At the r2SCAN+rVV10 level, a neutral He interstitial in Cu2InO4 (I41/a) (28-atom cell, from the pure elements) (remark: doubtful: it includes the strain energy of another functional's geometry) shows a formation energy E_f of 2.6 eV.
According to WC, a neutral vacant Ni site in Ni2AuIn (P4/mmm) (32-atom supercell, referenced to the pure elements) (remark: doubtful: it includes the strain energy of another functional's geometry) has a formation energy E_f of 0.5 eV.
According to HSE, a neutral vacant Mn site in Mn2SnF6 (P-31m) (27-atom supercell, referenced to the pure elements) (remark: doubtful) has a formation energy E_f of 2.7 eV.
According to GGA-PBEsol, a neutral vacant La site in La2AgBi (P4/mmm) (32-atom supercell, referenced to the pure elements) has a formation energy E_f of 1.7 eV.
At the r2SCAN+rVV10 level, a neutral Pb-on-Te antisite in Pb4S2SeTe (C2) (32-atom cell, from the pure elements) shows a formation energy E_f of 2.5 eV.
At the r2SCAN+rVV10 level, a neutral Zn vacancy in ScCo4Zn (F-43m) (24-atom cell, from the pure elements) (remark: doubtful: it includes the strain energy of another functional's geometry) shows a formation energy E_f of 2.3 eV.
According to GGA-PBEsol, a neutral Ir-on-Ru antisite (site 1 of 2) in Ru2IrCuAl4 (P4/mmm) (32-atom cell, from the pure elements) has a formation energy E_f of -0.7 eV.
According to PET-OMat-S (machine-learned potential), a neutral Sn interstitial in SrZnGa2Sn (Imm2) (25-atom cell, from the pure elements) has a formation energy E_f of 2.5 eV.
At the GGA-PBEsol level, a neutral In-on-Ga antisite defect in ordered InGaS1.5Se1.5 (C2) (30-atom supercell, referenced to the pure elements) shows a formation energy E_f of 0.0 eV.
At the OFR2 level, a neutral La interstitial in La8As5S3 (R-3m) (32-atom cell, from the pure elements) (remark: doubtful: it includes the strain energy of another functional's geometry) shows a formation energy E_f of 3.4 eV.
According to SG4, a neutral Au-on-Pt antisite defect (site 1 of 2) in Pt4AuZn10 (C2/m) (45-atom supercell, referenced to the pure elements) (remark: doubtful: it includes the strain energy of another functional's geometry) has a formation energy E_f of 0.5 eV.
According to GGA-PBEsol, a neutral vacant Ir site (site 1 of 2) in TaWIr6 (P-6m2) (24-atom supercell, referenced to the pure elements) has a formation energy E_f of 3.1 eV.